First-principles data

- orthorhombic MoPtRuTi (Pmmm): LDA (remark: doubtful: it includes the strain energy of another functional's geometry) formation energy -0.42 eV atom⁻¹
- orthorhombic Pd₃Rb₂Se₄ (Fmmm): AM05 (remark: doubtful) mh* (harmonic average over directions) 1.701 m0
- tetragonal ordered Cd₀.₂₅Zn₀.₇₅Te (P4̄m2), +0.8% biaxial strain in the (001) plane: SevenNet-0 (machine-learned potential) V/N 31.3 Å3/atom
- Ti2MoC2Si (P3m1): HSE03 density of states N(E) averaged over approximately EF ± 0.4 eV 0.342 states/eV per atom
- Sr2OI2 (Ibam), +2% biaxial strain in the (100) plane, other dimensions held: PET-OMat-S+D3(BJ) (machine-learned potential) ΔE vs. the undeformed cell 5.568 meV per atom, average in-plane stress (σxx + σyy)/2 (tensile > 0) 1.353 GPa
- tetragonal CaPt₃Zr₂ (P4/mmm): AM05 density of states N(E) averaged over approximately EF ± 0.2 eV 0.741 states/eV per atom
- rhombohedral ordered TiPtGe₀.₅Si₀.₅ (R3m): PBEsol calculated energy gap 0.89 eV
- tetragonal ordered Cs₀.₂₅Rb₀.₅K₀.₂₅H (P4/mmm), -1.5% biaxial strain in the (001) plane: r2SCAN ΔE vs. the undeformed cell 1.234 meV per atom, average in-plane stress (σxx + σyy)/2 (tensile > 0) -0.494 GPa